Simulation summary

Q: What does DFT-PBE give for the platinum iridium nickel silicide PtIr2NiSi4 in Pm, No. 6 (remark: doubtful: it includes the strain energy of another functional's geometry)?
A: The E_f is -0.66 eV/atom.

Task: estimate the DFT-PBE result for the Au-Ni-Ag compound Au2NiAg in F-43m, No. 216 (in the Cu2NiAg lattice).
Answer: frequency of the lowest Γ-point optical mode (negative values denote imaginary frequencies) 185.4 1/cm

Task: estimate the RPBE result for the Cu-In compound CuIn2 in I4/mmm, No. 139 (remark: doubtful: it includes the strain energy of another functional's geometry).
Answer: E_f 0.14 eV/atom

Task: estimate the DFT-PBEsol result for the Zr-Fe compound ZrFe2 in Fd-3m, No. 227 (in the ZrV2 lattice).
Answer: average nearest-neighbor distance 2.716 angstrom and average of the 6 shortest interatomic distances from the Fe site 2.568 angstrom

Q: What does DFT-PBE give for Ba2RuNbO6 in P4/mmm (+2.4% biaxial strain in the (110) plane)?
A: The net magnetic moment μ is 0.14 Bohr magnetons per atom.

Q: What does DFT-PBE give for the potassium lanthanum tin oxide KLaSn2O6 in P4/mmm, No. 123 (P = 5 GPa)?
A: The calculated smallest direct gap is 2.468 eV.

Q: What does DFT-PBE give for the yttrium scandium gallium nitride Y2Sc4GaN7 in R3m, No. 160?
A: The density is 5.118 g/cm³, the average nearest-neighbor distance is 2.286 angstrom, the a is 3.267 angstrom, the c-axis length is 55.33 angstrom and the average of the 6 shortest interatomic distances from the Ga site is 2.227 angstrom.

Q: What does SevenNet-0 (machine-learned potential) give for the lithium rubidium bismuth iodide Li2RbBiI6 in Fm-3m, No. 225?
A: The G_Hill is 5.67 GPa, the modulus of elasticity (Hill average) is 15.64 GPa, the elastic modulus C11 is 40.23 GPa, the elastic modulus C12 is 11.94 GPa, the elastic modulus C44 is 2.74 GPa and the Poisson's ratio (Hill) is 0.378.

Task: estimate the non-SCC DFTB+LJ (tight binding) result for graphite (C) in P6_3/mmc, No. 194 (remark: doubtful: it includes the strain energy of another functional's geometry).
Answer: energy per atom referenced to the R-3m structure -3.31 meV per atom

Task: estimate the DFT-PBE result for Ge3Si5 in Amm2, No. 38 (under biaxial strain of -2% in the (100) plane).
Answer: strain energy Es 10.01 meV per atom and average in-plane stress (tensile positive) -3.783 GPa

Q: What does DFT (LDA) give for In2AlPSb2 in I-4m2, No. 119?
A: The volume is 28.8 Å³ per atom.

Q: What does MACE-MPA-0 (machine-learned potential) give for PdSiAs in F-43m, No. 216 (remark: without LO-TO splitting)?
A: The maximum zone-center phonon frequency (no LO-TO splitting) is 177 1/cm.